DFT results

Task: estimate the r2SCAN+rVV10 result for an S atom (bonded to H and C, and to Hf of the surface; donating an H bond to O) of intact adsorbed EtSH on bare, unpassivated (001) surface of the monoclinic polymorph of HfO₂ (adsorbate coverage of 0.95 per nm²) (remark: the surface is metastable, as it has a lower form; at best metastable, as a reacted form is lower).
Answer: bond distance R(S–H) 1.37 Å, bond distance R(S–C) 1.83 Å, S(adsorbate)-Hf(surface) bond distance 2.72 Å, H-bond distance between its own H and the accepting O atom 1.98 Å and height relative to the topmost heavy atom of the surface before adsorption 1.6 Å

Task: estimate the r2SCAN+rVV10 result for an S atom (in a molecule with no bond to the surface; bonded to H and C) of intact adsorbed PhSH on amorphous Al₂O₃ with 7.2 OH groups/nm² (adsorbate coverage of 0.90 per nm²) (remark: one small patch, and a learned potential made the glass; the surface is metastable, as it has a lower form).
Answer: bond distance R(S–H) 1.34 Å, bond distance R(S–C) 1.78 Å and height relative to the topmost heavy atom of the surface before adsorption 0.5 Å

Q: What does r2SCAN+rVV10 give for an S atom (bonded to H and C, and to Si of the surface) of intact adsorbed EtSH on SiO₂ (amorphous, dried, strained and exposed Si, free OH: 1.4/nm²) (adsorbate coverage of 0.69 per nm²) (remark: one small patch, and a learned potential made the glass; the surface is metastable, as it has a lower form; at best metastable, as a reacted form is lower)?
A: The bond distance R(S–H) is 1.34 Å, the bond distance R(S–C) is 1.82 Å, the S(adsorbate)-Si(surface) bond distance is 2.35 Å and the height relative to the topmost heavy atom of the surface before adsorption is 0.7 Å.